Simulation summary

Experiment gives BN (cubic, F-43m) a hole mobility of 500 cm²/(V s) (5e+18 carriers per cm³, Hall mobility, p-type), a hole mobility of 500 cm²/(V s) (300 K) and a hole mobility of 500 cm²/(V s) (300 K, p-type, acceptor concentration 5e18 cm-3). r-BN was studied in PBEsol on HSE06 bands with spin–orbit coupling, where its μh,ab (300 K) equals 207.3 cm²/(V s), its μh along c at room temperature equals 27.90 cm²/(V s), its in-plane averaged hole mobility μh (strained plane, T = 300 K) equals 207.3 cm²/(V s) and its p-type carrier mobility at room temperature, perpendicular to the plane of applied strain equals 27.90 cm²/(V s).